First-principles data

With RPBE//r2SCAN+rVV10, we obtain for (diethylamino)trimethylsilane adsorbed on bare ruthenium(0001) (surface cell area 1.01 nm²) (remark: not checked against measurements) a molecular adsorption energy (negative if bound) of 1.16 eV. With rev-vdW-DF2//r2SCAN+rVV10, we obtain for bis(acetylacetonato)dioxomolybdenum adsorbed on a full inhibitor layer of aniline (bound by aniline → C6H6N* + ½ H2; 2.0 per nm²), less one molecule per cell, on bare tungsten(110) (surface cell area 1.48 nm²) (remark: not checked against measurements) a molecular adsorption energy (negative if bound) of -5.28 eV. Calculations on hydridodimethylaluminium adsorbed on methylated amorphous SiO₂ with 2.8 × 10¹⁴ Si-CH₃/cm² and 1.4 × 10¹⁴ OH/cm² (SiOCH model) (surface cell area 1.45 nm²) with rev-vdW-DF2//r2SCAN+rVV10 (remark: not checked against measurements; one patch of a glass that a learned potential made; the slab may have a lower form) yield a molecular adsorption energy (negative if bound) of -1.01 eV. With HSE06-D3(BJ)//r2SCAN+rVV10, we obtain for MoO2Cl2 adsorbed on a full inhibitor layer of pivalic acid (bound by tBuCOOH + OH* → C5H9O2* + H2O; 3.6 per nm²), less one molecule per cell, on amorphous Al₂O₃ with 7.2 OH/nm² (surface cell area 1.11 nm²) (remark: not checked against measurements; one patch of a glass that a learned potential made; the slab has a lower form) a molecular adsorption energy (negative if bound) of -1.18 eV. With HSE06-D3(BJ)//r2SCAN+rVV10, we obtain for aniline adsorbed on β-Si₃N₄(0001) surface with 6.0 Cl atoms and 6.0 NH groups per nm² (surface cell area 1.50 nm²) (remark: not checked against measurements) a molecular adsorption energy (negative if bound) of -0.46 eV. With optB88-vdW//r2SCAN+rVV10, we obtain for pivalic acid adsorbed on clean (100) surface of TiN (surface cell area 1.16 nm²) (remark: not checked against measurements) a molecular adsorption energy (negative if bound) of -1.25 eV. With RPBE//r2SCAN+rVV10, we obtain for pivalic acid adsorbed on bare copper(111) (surface cell area 0.88 nm²) (remark: not checked against measurements) a molecular adsorption energy (negative if bound) of 0.27 eV. Calculations on MoCl5 adsorbed on a full inhibitor layer of butylphosphonic acid (bound by BuPO3H2 → PC4H10O3* + ½ H2; 5.9 per nm²), less one molecule per cell, on bare molybdenum(110) (surface cell area 1.54 nm²) with r2SCAN+rVV10 (remark: not checked against measurements; the adsorbed precursor is ionized, so this holds only at about one per cell; the reference layer relaxed to a lower form) yield a molecular adsorption energy (negative if bound) of -2.31 eV. With rev-vdW-DF2//r2SCAN+rVV10, we obtain for H2O adsorbed on a full inhibitor layer of ethanol (bound by EtOH + OH* → C2H5O* + H2O; 5.9 per nm²) on amorphous HfO₂ with 6.7 OH/nm² (surface cell area 1.19 nm²) (remark: r2SCAN+rVV10 missed its lab check on layers' densities and losses; one patch of a glass that a learned potential made; the reference surface relaxed to a lower form) a molecular adsorption energy (negative if bound) of -0.97 eV.